DFT results

Crystal & Space group & Method & Remark & Mixing energy relative to CsRbGeBr$_{4}$ and CsRbGeCl$_{4}$ in the I4mm structure [meV/atom] \\
\hline
CsRbGeBr$_{3}$Cl & No. 107 & PBEsol & doubtful: the cell and its end members may not have kept one structure & 11.82 \\